Computed values

We ran HSE on Si on In's site near the interface of amorphous HfO2 on amorphous In2O3 (3.1 Å into the amorphous In2O3 from interface 1) (remark: one site in one model; a metastable level; the glass itself may hold the carrier; includes a wider rearrangement of the stack; involves a charge at which the stack's own anions bond to each other; this method missed its lab check) and found that its transition level above valence band of amorphous In2O3 (+3/+2) is 2.03 eV.